* hexagonal intermetallic ZrNi2Al [P6_3/mmc]: r²SCAN length of lattice vector a 4.073 Å, unit-cell edge length c 8.056 Å, density 6.759 g/cm3, nearest-neighbor distance averaged over all atoms 2.505 Å
* tetragonal intermetallic V2Mn3 [I4/mmm], in the unit cell of V2Ru3: GGA-PBEsol (remark: doubtful) magnetization M 0.44 μ_B/atom
* W2IrRh [Cmmm]: r²SCAN B_0 339 GPa
* LaZn3Si [I4mm], on the lattice of LaZn3Al: r²SCAN near-Fermi-level density of states (DOS, window half-width ≈ 0.2 eV) 0.320 states/eV per atom, Drude ħω_p (rms average over x, y and z) 4.523 eV, Drude ħω_p (ab-plane component) 4.589 eV, Drude plasma energy ħω_p along the c axis 4.389 eV, directionally averaged resistivity–mean free path product 17.67 10⁻¹⁶ Ω m², in-plane ρλ product 17.59 10⁻¹⁶ Ω m²
* monoclinic Fr3Cs3H2Br4 [C2/m]: GGA-PBEsol Debye temperature (elastic) 103.8 K
* tetragonal cadmium hafnium nitride (CdHfN2) [I4_1/amd]: GGA-PBEsol elastic stiffness c13 136.0 GPa, elastic stiffness c33 193.4 GPa, elastic stiffness c44 100.7 GPa, VRH Poisson's ratio 0.291, polycrystalline P-wave velocity 5.400 km s⁻¹, transverse elastic wave velocity in the polycrystal 2.929 km s⁻¹
* cubic intermetallic Lu2CuAu [Fm-3m]: HSE cell volume per atom 21.0 Å^3/atom
* hexagonal molybdenum tantalum aluminum carbide (MoTaAlC) [P6_3mc]: GGA-PBEsol B_0 204 GPa
* hexagonal barium palladium oxide (BaPdO3) [P6_322]: r2SCAN+D3(BJ) reciprocal of the direction-averaged inverse hole effective mass 2.194 m₀
* hexagonal Hf2SiO [P6_3/mmc], +1% equibiaxial strain in (0001): r²SCAN minimum optical phonon frequency ω_min at the Γ point (imaginary modes negative) 60.09 1/cm
* trigonal beryllium cadmium zinc selenide (Be4CdZn3Se8) [P3m1]: GGA-PBEsol formation energy per atom -0.66 eV/atom
* orthorhombic scandium gallium aluminum nitride (ScGa2AlN4) [Pmm2]: r²SCAN electron effective mass m* 0.29 m₀
* tetragonal manganese rhodium germanide (Mn2RhGe) [P4/mmm]: GGA-PBEsol polycrystalline P-wave velocity 5.841 km s⁻¹, transverse elastic wave velocity in the polycrystal 3.057 km s⁻¹, Debye temperature (elastic) 435.9 K
* GaAl3N4 [P-4m2], +2% biaxial strain in the (100) plane: r²SCAN (remark: without LO-TO splitting) maximum zone-center phonon frequency (no LO-TO splitting) 816 1/cm
* 1T-VSe2 [P-3m1], +2% axial strain in the [0001] direction: r2SCAN+D3(BJ) near-Fermi-level density of states (DOS, window half-width ≈ 0.2 eV) 0.515 states/eV per atom, Fermi velocity averaged over the Fermi surface 1.760 10⁵ m/s, degree of spin polarisation around E_F 83.96 %, largest local spin magnetic moment μ_spin 1.304 μ_B, total energy per atom referenced to zero strain 0.866 meV per atom, uniaxial stress (+ tensile, − compressive) 0.657 GPa
* orthorhombic silver indium selenide (AgInSe2) [Pmn2_1]: LDA near-Fermi-level density of states (DOS, window half-width ≈ 0.4 eV) 0.105 states/eV per atom